Computed values

We ran DFT (r2SCAN) on Hf2ZrGe2 (P4/mbm) and found that its density is 10.38 g/cm³, its energy above competing phases is 29 meV/atom, its cohesive energy is 6.02 eV/atom and its states at Fermi level is 0.68 per eV per atom.